DFT results

an N dangling bond (backed by two Si) with S in place of the N near the interface of nitrided SiO2 on Si(001), 2.0 Å into the amorphous SiO2 from interface 2
functional: HISS
remark: one site in one model; shallow levels aren't counted
thermodynamically stable charge state across the entire band gap of Si: 0.00 e